| formula | case | functional | remark | O 1s BE shift vs. mean O BE of the defect-free film [eV] |
|---|---|---|---|---|
| InGaZnO₄ (amorphous, low density, 5.53 g/cm³) | O atom (neighbours Ga at 1.80 Å (which has 4 O), Zn at 1.95 Å (4 O), In at 2.08 Å (3 O); 1.72 Å from the defect) at an O vacancy (charge 0; the missing O was bonded to 3 In and 1 Ga; nearest metals In at 2.2 Å, Ga at 2.2 Å, In at 2.4 Å, In at 2.8 Å and In at 3.0 Å) | HSE06 ΔSCF on r2SCAN geometries | not checked against measurements; a learned potential made the glass | 0.55 |